First-principles data

According to scalar-relativistic r2SCAN, the arsenic–tellurium neutral-atom pair in isolation (energetically most favorable electronic state identified) has an energy of the highest occupied orbital at an internuclear distance of 1.4 Å of -3.02 eV, an energy of the highest occupied orbital at an internuclear distance of 1.5 Å of -3.17 eV, an energy of the highest occupied orbital at an internuclear distance of 1.6 Å of -3.33 eV, an energy of the highest occupied orbital at an internuclear distance of 1.8 Å of -3.71 eV, an energy of the highest occupied orbital at an internuclear distance of 2 Å of -4.12 eV and an energy of the highest occupied orbital at an internuclear distance of 2.2 Å of -4.51 eV.
According to GGA-PBEsol, the Ruddlesden-Popper phase Sr2TiO4 ((001) film at +3% biaxial strain, space group Aea2, the ideal Ruddlesden-Popper cell's axes a ≤ b, single domain at 0 K and fixed strain) (remark: the same calculation in r2SCAN+rVV10 missed its lab check; functionals give different space groups; the cell is polar, so this may be a frozen ferroelectric's response) has a smallest principal component of the static permittivity tensor of 16.8, a middle eigenvalue of ε_static of 56.4 and a largest eigenvalue of the static dielectric tensor of 83.1.
At the HSE06 hybrid DFT level, a boron interstitial defect (B_i) in monoclinic HfO2 (spin-polarized, total moment 1 μB at charge state -2 and 0 μB at charge state -3, not the lowest-energy structure but a metastable one at charge state -2) (remark: one charge is never the lowest (negative U); such barriers missed their lab check, and real ones can be far lower) shows a classical barrier for electron capture at charge state -2 (configuration-coordinate diagram) of 0.03 eV and a Marcus electron-capture barrier, q = -2 of 0.02 eV.
According to rev-vdW-DF2, an ordered monolayer of the thiol C2H6S (R-SH → RS* + ½ H2, R = ethyl) on pristine (110) facet of Mo (4.77 molecules/nm², 1 per cell) has an average number of bonds formed with the substrate of 4 per molecule and an average S(molecule)–Mo(surface) bond distance of 2.60 Å.
According to r2SCAN meta-GGA, an O atom (bonded to 1 In, 1 Ga and 1 Zn; 2.98 Å from the defect) at an O vacancy holding two H (charge +2; as one H on metal and a hydroxyl; the missing O was bonded to 2 In, 1 Ga and 1 Zn; nearest metals Zn at 2.0 Å, Ga at 2.1 Å, In at 2.6 Å, In at 2.7 Å and Ga at 3.3 Å) in low-density amorphous InGaZnO4 (4.75 g/cm³) (remark: such values missed their lab check; a learned potential made the glass; the sign means little, as η is near 1) has a C_Q (e²qQ/h) of ¹⁷O of 4.87 MHz and a η (EFG) of 0.92.
According to r2SCAN + harmonic transition-state theory, O_i migration in intermetallic TiAl3 (space group I4/mmm) (fastest diffusion direction, nearly isotropic, p(H2O) = p(H2) = 1 bar, assuming a dilute solution and no compound formation) (remark: not checked against measurements) has a common logarithm of the permeability coefficient in atoms per metre per second at 100 °C of 15.5.
According to r2SCAN meta-GGA, an O atom (bonded to 3 In; 3.63 Å from the defect) at an O vacancy holding one H (charge -1; as H on metal; the missing O was bonded to 3 In and 1 Ga; nearest metals In at 2.0 Å, Ga at 2.1 Å, In at 2.5 Å, In at 3.3 Å and In at 3.6 Å) in a-InGaO (In:Ga = 3:1) (remark: not checked against measurements; a learned potential made the glass; it may ionize in a larger cell; metals trap two of the electrons, and in HSE06 such forms are almost never as stable as charge +1; includes a lasting rearrangement of the glass; without the cell's charged background, about 0.2 eV higher per unit of positive charge; with the core hole its sign may differ) has an initial-state O 1s binding energy relative to the average for oxygen in the defect-free film of -0.30 eV and an initial-state O 1s core-level binding energy shift relative to the same atom in the defect-free structure of 0.05 eV.
At the ωB97X-D3(BJ) level, gaseous V(NH2)2⁻ (quintet, anion of: diamidovanadium) (remark: a ground state's spin is unsure; the ion may have a lower form) shows a q_Hirshfeld(V) of -0.22 e, a Hirshfeld charge on each NH2 ligand of -0.39 e, a Hirshfeld Nα − Nβ for the V atom of 3.82 and a Hirshfeld spin population per amido ligand of 0.09.
At the rev-vdW-DF2//r2SCAN+rVV10 level, the etch step (*O)3SiBr + H2O(g) → (*O)3Si(OH) + HBr(g) (H2O replacing Br) on α-cristobalite SiO2(101) at a single-silanol coverage of 4.9 groups/nm² (A_cell = 1.63 nm²) (remark: r2SCAN+rVV10 missed its lab check on barriers; a higher saddle may lie on the way) shows an activation energy from the adsorbed state of 0.95 eV, a relative TS energy (separated reactants = 0) of 0.36 eV and a backward activation energy Ea,b (adsorbed products as reference) of 0.97 eV.
At the rev-vdW-DF2 level, substitutional W at the Pt site 4.0 Å below the Si-terminated PtSi(011) surface (lattice parameters b < a < c) shows a height of W relative to the top atomic plane of the clean surface of -3.82 Å, an off-site displacement of W of 0.20 Å, a r(W–nearest Si) of 2.44 Å, a r(W–nearest Pt) of 2.90 Å, a q_Bader(W) of 0.26 e and a max. host atom displacement of 0.16 Å.
According to ωB97M-V//r2SCAN+rVV10, phenol adsorbed on Si(100)-(2×1), with one Cl on each dimer atom (adsorbed as the whole molecule, 0.85 per square nanometre) (remark: not checked against measurements) has an adsorption energy E_ads (negative = exothermic) of -0.38 eV.
According to r2SCAN-D4//ωB97X-D3(BJ), dissociative ionization of gaseous Ru(C2H4) to Ru + C2H4⁺ + 2 e⁻ by electron impact (remark: not checked against measurements; an atom's spin-orbit lowering may be too small) has a thermodynamic energy threshold E_thr at 0 K of 11.89 eV.